First-principles data

Formula; Symmetry; Case; Functional; Calculated energy gap [eV]
BaSrAu₂Si₂; P-6m2; m/n superlattice, m = 1, n = 1; DFT-PBEsol; 0.00
B19 WIr; Pmma; -; DFT (r2SCAN); 0.00